DFT results

[r²SCAN+rVV10] Cl6GeRbSc in P312: nearest neighbours (Sc–Cl) = 2.49 Å, nearest neighbours (Ge–Cl) = 2.65 Å, nearest neighbours (Rb–Cl) = 3.23 Å